DFT results

crystal & space group & functional & remark & enthalpy of formation [eV/atom] & measured \\
\hline
KCrMnO4 & Pnma & PBE+U & - & -2.02 & - \\
SnCoCuBi & P3m1, no. 156 & vdW-DF-C09 & - & 0.14 & - \\
RuMoSiGe & Pmm2, no. 25 & MS2 & doubtful: it includes the strain energy of another functional's geometry & -0.18 & - \\
Si2GeSb4 & P21/m & MACE-MPA-0 (machine-learned potential) & - & 0.35 & - \\
Mn2CaO4 & C2/c, no. 15 & revPBE & doubtful: it includes the strain energy of another functional's geometry & -2.00 & - \\
SnTi2Ba3O9 & Pmm2, no. 25 & DFT (LDA) & doubtful: it includes the strain energy of another functional's geometry & -3.14 & - \\
ordered CsGeCl1.5Br1.5 & Cm, no. 8 & r2SCAN+D3(BJ) & doubtful: it includes the strain energy of another functional's geometry & -1.50 & - \\
NbMoSe4 & P-6m2 & PBE+D3(BJ) & - & -0.75 & - \\
AsGaSe2Te & R3m, no. 160 & r2SCAN+rVV10 & doubtful: it includes the strain energy of another functional's geometry & -0.18 & - \\
ZrTiWN3 & P3m1 & rSCAN & doubtful: it includes the strain energy of another functional's geometry & -1.27 & - \\
ordered HgS0.6Se0.4 & I-4m2, no. 119 & AM05 & - & -0.17 & - \\
LiNiY2Mg & Cmmm, no. 65 & LAK & doubtful: it includes the strain energy of another functional's geometry & -0.12 & - \\
LiLaPbP2 & Pmmm & DFT-PBE & - & -0.73 & - \\
MoPtS4 & P2/m, no. 10 & DFT-PBE & doubtful: it includes the strain energy of another functional's geometry & -0.32 & - \\
MoNbN2 & P-3m1, no. 164 & DFT (LDA) & - & -1.15 & - \\
cubic monocalcium silicate perovskite & Pm-3m, no. 221 & revPBE & - & -2.66 & CaSiO3 (pseudo-wollastonite): formation enthalpy -377.4 kcal/mol \\
Ti3W2Al11 & P4mm & DFT-r2SCAN & doubtful: it includes the strain energy of another functional's geometry & -0.32 & - \\
WMo3Se8 & P-6m2 & rev-vdW-DF2 & - & -0.65 & - \\
Pt2GeSi & Pmc21 & DFT-r2SCAN & - & -0.57 & - \\
Zr3C & P6322, no. 182 & DFT (LDA) & - & -0.42 & - \\
ZrWS4 & P-6m2, no. 187 & PBE+D3(BJ) & - & -1.14 & - \\
ordered Mg0.8Zn0.2Se & I4/m, no. 87 & DFT-r2SCAN & doubtful: it includes the strain energy of another functional's geometry & -1.27 & - \\
MnAuP & P-62m, no. 189 & DFT-PBE & doubtful: it includes the strain energy of another functional's geometry & 0.16 & - \\
ordered Sr0.5Ca0.5HfO3 & I-42m, no. 121 & DFT-r2SCAN & - & -3.62 & - \\